DFT results

At the r²SCAN level, Al at the (20-21)[1-210] symmetric tilt grain boundary of hcp Ru (solute at the Ru site with the most free volume, 1 atom per 0.72 nm²) (remark: this method missed its lab check) shows a segregation energy ΔE$_{seg}$ from a bulk Ru substitutional site (negative if bound) of -0.61 eV.